Computed values

According to r2SCAN meta-GGA, SnSiO4 in P2 (+2% uniaxial strain along [010], other dimensions held) has a theoretical Eg^dir of 2.858 eV.